According to r²SCAN+rVV10, the reaction [C4H9S]* + Al(iBu)3 → iBu* + [C4H9S]Al(iBu)2 (Al(iBu)3 = triisobutylaluminium) at a full inhibitor layer of butanethiol (bound by BuSH → C4H9S* + ½ H2; 5.7 per nm²), less one molecule per cell, on bare Ru(0001) (1.57 nm² cell) (remark: an inhibitor lifts off the surface, over an unknown barrier; an unconfirmed saddle) has a reacting Al-S distance at the transition state of 2.25 Å, a reacting Al-C distance at the transition state of 2.53 Å and a reacting C-Ru distance at the transition state of 2.47 Å.

At the transition-state theory on optB88-vdW//r²SCAN+rVV10 level, the reaction Ru(EtCp)2 → Ru(EtCp)* + EtCp* (Ru(EtCp)2 = bis(ethylcyclopentadienyl)ruthenium) at a full inhibitor layer of butanethiol (bound by BuSH → C4H9S* + ½ H2; 6.1 per nm²), less one molecule per cell, on bare tungsten(110) (supercell area 1.48 nm², p_gas = 10 Pa) (remark: not checked against measurements; a structure isn't fully relaxed; from a constrained structure, not a true saddle; the final products' energy is unknown; the reference layer relaxed to a lower form; with estimated vibrations) shows a log10 of the net rate per site in s⁻¹, ignoring competing reactions (150 °C) of -52.5, a log10 of the net rate per site in s⁻¹, ignoring competing reactions (250 °C) of -42.8 and a log10 of the net rate per site in s⁻¹, ignoring competing reactions (350 °C) of -36.2.

According to optB88-vdW//r²SCAN+rVV10, tricarbonyl(trimethylenemethane)ruthenium adsorbed on a full inhibitor layer of (dimethylamino)trimethylsilane (bound by SiMe3(NMe2) → SiC5H14N* + ½ H2; 1.9 per nm²) on bare copper(110) (in-plane cell area 1.08 nm²) (remark: not checked against measurements) has a molecular adsorption energy (negative if bound) of -0.82 eV.

According to transition-state theory on rev-vdW-DF2//r²SCAN+rVV10, H2O adsorbed on a full inhibitor layer of 3-hexyne (bound by hexyne → C6H9* + ½ H2; 3.4 per nm²) on bare cobalt(0001) (supercell area 1.47 nm², p_gas = 10 Pa) (remark: r2SCAN+rVV10 missed its lab check on layers' densities and losses) has a log10 of the equilibrium fractional coverage by the intact molecule, ignoring reactions (250 °C) of -8.0.

At the HSE06-D3(BJ)//r²SCAN+rVV10 level, the reaction O-H* + Hf(OiPr)4 → O-Hf(OiPr)3* + iPrOH (Hf(OiPr)4 = tetraisopropoxohafnium) at a full inhibitor layer of aniline (bound by aniline + OH* → C6H6N* + H2O; 4.2 per nm²), less one molecule per cell, on a-HfO₂ (6.7 OH/nm²) (in-plane cell area 1.19 nm²) (remark: not checked against measurements; from a constrained structure, not a true saddle; one patch of a glass that a learned potential made; the true top may be higher) shows a transition-state energy (relative to the separated reactants) of -0.07 eV and a shift of the transition-state energy by the inhibitor (inhibited less uninhibited surface, each at its best site) of 2.64 eV.

According to transition-state theory on rev-vdW-DF2//r²SCAN+rVV10, the reaction [C4H7O2]* + Ru(tmm)(CO)3 → [C4H7O2]Ru(tmm)(CO)2* + CO (Ru(tmm)(CO)3 = tricarbonyl(trimethylenemethane)ruthenium) at a full inhibitor layer of butanoic acid (bound by nPrCOOH → C4H7O2* + ½ H2; 5.6 per nm²), less one molecule per cell, on pristine TiN(100) (supercell area 1.78 nm², p_gas = 10 Pa) (remark: not checked against measurements; from a constrained structure, not a true saddle; its electronic state is in doubt; the final products' energy is unknown; with estimated vibrations) has a log10 of the net rate per site in s⁻¹, ignoring competing reactions (150 °C) of -55.5, a log10 of the net rate per site in s⁻¹, ignoring competing reactions (250 °C) of -45.3 and a log10 of the net rate per site in s⁻¹, ignoring competing reactions (350 °C) of -38.4.

According to transition-state theory on optB88-vdW//r²SCAN+rVV10, WOCl4 adsorbed on a full inhibitor layer of (dimethylamino)trimethylsilane (bound by SiMe3(NMe2) + H* → SiC3H9* + C2H7N; 2.7 per nm²) on a-Al₂O₃ (7.2 OH/nm²) (in-plane cell area 1.11 nm²) (remark: not checked against measurements; one patch of a glass that a learned potential made; the slab has a lower form; with estimated vibrations) has a Arrhenius activation energy of molecular desorption (400 °C) of 0.74 eV, a log10 of the rate constant of molecular desorption in s⁻¹ (250 °C) of 9.6, a log10 of the rate constant of molecular desorption in s⁻¹ (400 °C) of 11.2 and a log10 of the rate constant of molecular desorption in s⁻¹ (550 °C) of 12.2.

According to optB88-vdW//r²SCAN+rVV10, MoF6 adsorbed on a full inhibitor layer of butylphosphonic acid (bound by BuPO3H2 → PC4H10O3* + ½ H2; 5.9 per nm²) on bare molybdenum(110) (in-plane cell area 1.54 nm²) (remark: not checked against measurements; the adsorbed precursor is ionized, so this holds only at about one per cell) has a molecular adsorption energy (negative if bound) of -1.47 eV.